Computed values

r2SCAN+rVV10 run on LiSrIn2Cl5 in Cmc21 finished: E_f = -1.84 eV/atom
r2SCAN meta-GGA run on SrGe2O5 in Cmce finished: E_f = -2.24 eV/atom
r2SCAN+rVV10 run on RbHoSe4 in P4/nbm finished: E_f = -1.37 eV/atom
r2SCAN meta-GGA run on Gd4O4Se4Zr in C2/m, No. 12 finished: E_f = -2.95 eV/atom